{"compound": "lutetium vanadium oxide (LuVO3)", "space_group": "Pnma, #62", "system": "(001) surface, 5.1 Å film", "method": "WC", "remark": "doubtful: it includes the strain energy of another functional's geometry", "surface energy γ [J/m²]": 1.64}
{"compound": "Br6 Ge1 Tl1 Y1", "system": "(11-20) surface slab, about 14 Å thick (on the ordered crystal's own axes)", "method": "HSE06", "electron affinity (EA) [eV]": 2.84}
{"compound": "intermetallic NbMo4", "space_group": "Fmmm, #69", "method": "PBEsol", "V/N [A^3/atom]": 15.7}
{"compound": "Co2AlSi2", "space_group": "P-3m1", "system": "As substituting for Al, 1 in 6", "method": "AM05", "density of states N(E) averaged over approximately EF ± 0.4 eV [states/eV per atom]": 0.279}